Calculated properties

Crystal & System & Method & Remark & Initial-state contribution to the O 1s binding energy shift from the average over O atoms in the defect-free film [eV] & O 1s binding energy shift in the initial-state approximation, relative to the same atom without the defect [eV] \\
\hline
amorphous InGaZnO_x (In/Ga/Zn molar ratio 2/3/1) & O atom (bonded to 1 In, 1 Ga and 2 Zn; 3.73 Å from the defect) at an O vacancy holding one H (charge +1; as H on metal; the missing O was bonded to 1 In, 2 Ga and 1 Zn; nearest metals Ga at 1.8 Å, Zn at 2.2 Å, In at 2.4 Å, Ga at 3.1 Å and Zn at 3.5 Å) & DFT (r2SCAN) & not checked against measurements; a learned potential made the glass; includes a lasting rearrangement of the glass; without the cell's charged background, about 0.2 eV higher per unit of positive charge; with the core hole its sign may differ & 0.22 & 0.03 \\